Calculated properties

crystal & case & theory & remark & result \\
\hline
dried amorphous SiO2, with strained, exposed Si and 1.4 free OH per nm² & MoOCl4 adsorbed, 1.45 nm² cell & transition-state theory on ωB97M-V//r2SCAN+rVV10 & not checked against measurements; one patch of a glass that a learned potential made; the slab has a lower form & Arrhenius activation energy of molecular desorption (250 °C) 0.78 eV; log10 of the rate constant of molecular desorption in s⁻¹ (150 °C) 8.2; log10 of the rate constant of molecular desorption in s⁻¹ (250 °C) 10.0; log10 of the rate constant of molecular desorption in s⁻¹ (350 °C) 11.2; log10 of the rate constant of molecular desorption in s⁻¹ (450 °C) 12.0 \\
clean W(110) & MoOCl4 adsorbed on a full inhibitor layer of 3-hexyne (bound by hexyne → C6H9* + ½ H2; 3.4 per nm²), less one molecule per cell,, surface cell area 1.48 nm² & transition-state theory on r2SCAN+rVV10 & not checked against measurements; with estimated vibrations & Arrhenius activation energy of molecular desorption (400 °C) 3.16 eV; log10 of the prefactor of molecular desorption in s⁻¹ (400 °C) 18.0; log10 of the rate constant of molecular desorption in s⁻¹ (250 °C) -12.5; log10 of the rate constant of molecular desorption in s⁻¹ (400 °C) -5.7; log10 of the rate constant of molecular desorption in s⁻¹ (550 °C) -1.4 \\
amorphous HfO$_2$ film surface with an areal OH density of 6.7/nm² & trimethylgallium adsorbed, surface cell area 1.19 nm² & transition-state theory on rev-vdW-DF2//r2SCAN+rVV10 & not checked against measurements; one patch of a glass that a learned potential made & Arrhenius activation energy of molecular desorption (250 °C) 0.78 eV; log10 of the rate constant of molecular desorption in s⁻¹ (150 °C) 8.7; log10 of the rate constant of molecular desorption in s⁻¹ (250 °C) 10.5; log10 of the rate constant of molecular desorption in s⁻¹ (350 °C) 11.7; log10 of the rate constant of molecular desorption in s⁻¹ (450 °C) 12.5 \\
β-Si$_3$N$_4$(0001) surface with OH and NH densities of 6.0 and 6.0 nm⁻², respectively & butanethiol adsorbed, surface cell area 1.50 nm² & transition-state theory on r2SCAN+rVV10 & not checked against measurements; the slab has a lower form & Arrhenius activation energy of molecular desorption (250 °C) 0.51 eV; log10 of the prefactor of molecular desorption in s⁻¹ (250 °C) 17.0; log10 of the rate constant of molecular desorption in s⁻¹ (150 °C) 11.0; log10 of the rate constant of molecular desorption in s⁻¹ (250 °C) 12.1; log10 of the rate constant of molecular desorption in s⁻¹ (350 °C) 12.9 \\